DFT results

When InCu3Ni4 (No. 51) is calculated with r²SCAN, the magnetic moment per atom is 0.03 μB per atom.